r2SCAN run on ThCN(20-1) surface in C2/m finished: surface energy γ = 0.87 J m⁻²